First-principles data

Crystal & Symmetry & System & Method & Remark & Result \\
\hline
Ti3Ge & I-4 & (110) surface, ending in Ti over Ti and TiGe & r2SCAN meta-GGA & - & vacuum work function 3.73 eV \\
orthorhombic ZnGeN$_{2}$ & - & N$_{Ge}$ center & r2SCAN with HSE06 band edges & - & zero-phonon line for hole capture in charge state 0 1.77 eV; lattice reorganization energy λ (h⁺ capture, initial q = 0) 0.45 eV; avg. phonon energy (h⁺ capture at q = 0) 53 meV; lower-bound Huang-Rhys factor for capture of a hole by the defect with charge 0 8.3; classical barrier ΔE$_{b}$ for non-radiative hole capture in the 0 charge state 0.98 eV; vertical emission energy for radiative hole capture by the 0 state 1.32 eV \\
Mg3ZnO4 & P4/mmm & (110) surface, ending in Mg3ZnO4 over Mg3ZnO4 & r2SCAN meta-GGA & - & onset of empty surface states below the bulk CB edge 0.47 eV; scalar surface stress ½ Tr f (positive if tensile) 3.7 N/m \\
orthorhombic LiZn(CO$_{3}$)(OH) & #31 & Li$_{Zn}$ center & DD-RSH-CAM & further charges may be stable & acceptor ionization energy (0/−) 3.14 eV; (0/−) defect level below the bottom of the conduction band 5.88 eV \\